First-principles data

| Crystal | Space group | Theory | Formation energy [eV/atom] | experiment |
|---|---|---|---|---|
| LaAlO<sub>3</sub> | P3m1 | r2SCAN+rVV10 | -3.1 | La2Al2O6 (R-3c): formation enthalpy = -3588 kJ/mol (298 K) |